DFT results

| compound | functional | remark | result |
|---|---|---|---|
| loss of one H atom from adsorbed CH3CHO to the surface, forming CH3CO* and H*, on Si-terminated CoSi2(111) | harmonic transition-state theory on optB88-vdW//rev-vdW-DF2 | the same calculation in rev-vdW-DF2 missed its lab check on barriers | log10 of the forward rate constant in s⁻¹ (200 °C) 6.2; log10 of the forward rate constant in s⁻¹ (300 °C) 7.4; log10 of the forward rate constant in s⁻¹ (400 °C) 8.3; log10 of the backward rate constant in s⁻¹ (300 °C, per site at unit coverages) 5.2; log10 of the reaction probability per collision from the gas (300 °C) -1.8 |
| loss of one I atom from adsorbed SiClI3 to the surface, forming SiClI2* and I*, on Si-terminated TaSi2(10-12) | harmonic transition-state theory on optB88-vdW//rev-vdW-DF2 | the same calculation in rev-vdW-DF2 missed its lab check on barriers | log10 of the forward rate constant in s⁻¹ (200 °C) 11.6; log10 of the forward rate constant in s⁻¹ (300 °C) 11.8; log10 of the forward rate constant in s⁻¹ (400 °C) 11.9; log10 of the reaction probability per collision from the gas (300 °C) 0.0 |